First-principles data

With HSE06, we obtain for Pd5TlSb (P4/mmm) a computed band gap of 0.00 eV.
Calculations on Cu2CdHfSe4 (I-42m) (uniaxial [001] strain of +1%, laterally clamped) with HSE06 yield a computed band gap of 2.02 eV.
Calculations on NbPdSi (Pnma) with HSE06 yield a computed band gap of 0.00 eV.
With SCAN, we obtain for InAl3Te4 (P63mc) a computed band gap of 1.04 eV.
With MS-PBEl, we obtain for Pt3Al4 (R-3m) a computed band gap of 0.00 eV.
Calculations on TlCrF6 (R-3) with HSE06 yield a computed band gap of 3.26 eV.
With GW (G0W0 from r²SCAN), we obtain for Cd6ZrO8 (Fm-3m) (P = 2 GPa) a computed band gap of 1.34 eV.
Calculations on C6H8N2O2 (P21/c) (at 4.5 GPa) with LDA yield a computed band gap of 1.90 eV.
With r²SCAN+rVV10, we obtain for LaRhAuGa2 (P4/nmm) a computed band gap of 0.00 eV.
Calculations on TaMo2B2 (P4/mbm) (+1.6% isotropic strain within the (001) plane) with r2SCAN yield a computed band gap of 0.00 eV.
With HSE06@PBE, we obtain for Al4GaNP4 (Imm2) (uniaxial strain ε = +1% along [001]) a computed band gap of 1.32 eV.
With HSE06, we obtain for Hf6AlGa2N3 (C2/m) a computed band gap of 0.00 eV.
With r2SCAN, we obtain for ordered ZrSe0.5S0.5 (Ama2) a computed band gap of 0.00 eV.
Calculations on TiMoGe2Si2 (F222) with HSE06 yield a computed band gap of 0.00 eV.
With HSE06, we obtain for Mg2RuCu (P4/mmm) (+2% isotropic strain within the (110) plane) a computed band gap of 0.00 eV.
Calculations on Pb3Se4 (C2/m) (constrained to the Sn3Se4 lattice) with PBEsol yield a computed band gap of 0.00 eV.
With r²SCAN+rVV10, we obtain for C5H13N3O3 (P-1) (+2% biaxial (001) strain at constant perpendicular cell length) a computed band gap of 4.16 eV.
With HSE06, we obtain for Cd3Zn4SSe6 (Cm) (uniaxial [010] strain of +1.5%, laterally clamped) a computed band gap of 1.91 eV.
With HSE06, we obtain for BaRhIrSn2 (I-4m2) (+1.2% biaxial strain in the (100) plane) a computed band gap of 0.00 eV.
Calculations on AlCrRh4Ga2 (P4/mmm) with r²SCAN+rVV10 yield a computed band gap of 0.00 eV.
Calculations on SrSc2ZrO6 (P4/mmm) with evGW0@r²SCAN yield a computed band gap of 2.38 eV.
With PBEsol, we obtain for Au2Ag4Sn3 (P-1) a computed band gap of 0.00 eV.
Calculations on MnGe4S5 (I4) (opposite spins on successive (110) layers) with CAM-B3LYP yield a computed band gap of 3.07 eV.
Calculations on PdNi6Ag3Sn2 (P-3m1) (constrained to the PdNi6Cu3Sn2 lattice) with PBEsol yield a computed band gap of 0.00 eV.